formula & symmetry & system & functional & remark & result \\
\hline
trigonal TlPt2S3 & No. 164 & hole transport & HSE06 + SOC & - & highest power factor over relaxation time (with a coefficient of at least 100 microvolt per K, 300 K) 20 ×10¹⁰ W/(m K² s) \\
Mg2CdO3 & P-3m1 & at 600 K & r²SCAN & - & median free path (heat carriers) 5.0 nm; median speed (heat carriers) 3.6 km/s; median lifetime (heat carriers) 2.3 ps \\
orthorhombic Dy3GaO6 & No. 36 & - & r²SCAN & - & electron Frohlich coupling 1.78; electron polaron binding 121 meV; electron polaron mass 0.63 m_e; hole Frohlich coupling 4.55; hole polaron binding 321 meV; mean longitudinal polar phonon 66 meV \\
PrCo2Ge2 & I4/mmm & - & r²SCAN & without LO-TO splitting & highest zone-center phonon 275 cm-1 \\